Calculated properties

Task: estimate the PBE+D3(BJ) result for the I_Te defect in Sb2Se2Te (R3m, No. 160) (25% I-doped, under -1% (0001) epitaxial strain).
Answer: cell parameter a 4.067 Å, cell length c 29.32 Å, mean dopant-site bond length (CN = 3) 3.131 Å and change in cell volume per atom 1.495 %

Task: estimate the rev-vdW-DF2 result for GeBiSbSe4 (R3m).
Answer: cell parameter a 4.061 Å, cell length c 39.18 Å, crystallographic density D_x 6.404 g/cm3, average nearest-neighbor distance 2.812 Å and average spacing between adjacent layers 13.06 Å

Task: estimate the PBE result for the Nb_Ta defect in Ti3TaSi4 (Pmmm, No. 47) (1-in-4 replacement).
Answer: cell parameter a 3.602 Å, unit-cell parameter b 4.399 Å, cell length c 7.566 Å, mean dopant-site bond length (CN = 12) 2.796 Å and change in cell volume per atom 0.002 %

Task: estimate the r²SCAN result for the Bi_Mg defect (6-fold site) in Sn3Mg2O8 (P63mc, No. 186) (1-in-4 replacement).
Answer: cell parameter a 6.339 Å, cell length c 9.892 Å, mean dopant-site bond length (CN = 6) 2.365 Å and change in cell volume per atom 9.191 %